We ran r²SCAN on Ga1 Ni6 Ti1(113) (P4/mmm, no. 123) and found that its surface energy is 2.41 J m⁻².
We ran anisotropic Eliashberg theory in r2SCAN on As1 Cu5 (Cmmm, no. 65) and found that its anisotropic Eliashberg T_c (r2SCAN) is 0.1 K.
When As4 Au1 Sn5(001) (I4/mmm, no. 139) is calculated with r²SCAN, the electron work function is 4.14 eV.
When Na3 Se3 Ti1 (C2/m, no. 12) is calculated with r2SCAN+rVV10, the density ρ is 3.32 g/cc, the energy above the convex hull of competing phases is 61 meV per atom and the cohesive energy of the solid is 3.62 eV/atom.